First-principles data

* β-elemental tin [I4$_1$/amd], (100) biaxial strain, ε = -0.8%: MACE-MPA-0 (machine-learned potential) energy relative to the unstrained cell 0.812 meV/atom, mean in-plane stress, positive in tension -0.588 GPa
* PtSrTeO$_6$ [P312], (0001) plane strained biaxially by -4.5%, remaining dimensions unchanged: MACE-MPA-0 (machine-learned potential) energy relative to the unstrained cell 59.12 meV/atom, mean in-plane stress, positive in tension -16.13 GPa
* ZnAl2O4 spinel [Fd-3m], -2.25% uniaxial strain along [110], other dimensions held: PET-OMAD-S (machine-learned potential) energy relative to the unstrained cell 5.540 meV/atom, uniaxial stress, positive in tension -8.367 GPa
* magnesium zinc oxide MgZn$_2$O$_3$ [I$\bar{4}$m2], (110) biaxial strain, ε = -2.25%: PET-MAD-S 1.6 (machine-learned potential) energy relative to the unstrained cell 4.052 meV/atom, mean in-plane stress, positive in tension -2.538 GPa
* intermetallic Sc$_3$Pd$_2$Ni [P4/mmm], under uniaxial strain of -3% in the [110] direction, other dimensions fixed: DFT (LDA) (remark: doubtful) energy relative to the unstrained cell 9.270 meV/atom
* MgCd2O3 [P-3m1], -1.5% biaxial strain in the (0001) plane: DFT (r2SCAN) energy relative to the unstrained cell 4.640 meV/atom, mean in-plane stress, positive in tension -4.033 GPa
* CrB-type YGe [Cmcm], under +1.2% shear between [010] and [100]: SevenNet-0 (machine-learned potential) energy relative to the unstrained cell 0.267 meV/atom, shear stress 0.316 GPa
* CdThNAs [R$\bar{3}$m], uniaxial strain ∥ [11$\bar{2}$0]: +0.75%: SevenNet-0+D3(BJ) (machine-learned potential) energy relative to the unstrained cell 0.285 meV/atom, uniaxial stress, positive in tension 0.597 GPa
* stannite-type InMn$_2$CuSe$_4$, (001) biaxial strain, ε = -1.5%: SevenNet-0 (machine-learned potential) energy relative to the unstrained cell 1.338 meV/atom, mean in-plane stress, positive in tension -0.573 GPa
* Ca3AlO [Pm-3m], -0.5% uniaxial strain along [110]: AM05 (remark: doubtful: the k-mesh, or the interpolation on it, may be too coarse) energy relative to the unstrained cell 0.198 meV/atom, uniaxial stress, positive in tension -0.456 GPa
* AlIn$_2$NAs$_2$ [I$\bar{4}$m2], (001) biaxial strain, ε = -0.5%: DFT (r2SCAN) energy relative to the unstrained cell 0.413 meV/atom, mean in-plane stress, positive in tension -0.567 GPa
* cesium copper selenide CsCuSe [Cmcm], uniaxial strain ∥ [100]: -2.4%: DFT (r2SCAN) energy relative to the unstrained cell 1.139 meV/atom, uniaxial stress, positive in tension -0.409 GPa
* PbBrI [R$\bar{3}$m], (0001) biaxial strain, ε = +2%: PET-OMAD-S+D3(BJ) (machine-learned potential) energy relative to the unstrained cell 1.709 meV/atom, mean in-plane stress, positive in tension 0.387 GPa
* InGa2AlSb4 [I-4], +1% uniaxial strain along [110]: DFT (r2SCAN) energy relative to the unstrained cell 0.751 meV/atom, uniaxial stress, positive in tension 0.784 GPa
* Ge₄SSeTe₂ [R3m], biaxial ε∥ = -1%, (0001) plane: rev-vdW-DF2 energy relative to the unstrained cell 1.463 meV/atom, mean in-plane stress, positive in tension -0.923 GPa
* GaAl2P3 [I-4m2], +2% biaxial strain in the (001) plane, other dimensions held: GFN1-xTB (tight binding) energy relative to the unstrained cell 8.107 meV/atom, mean in-plane stress, positive in tension 2.858 GPa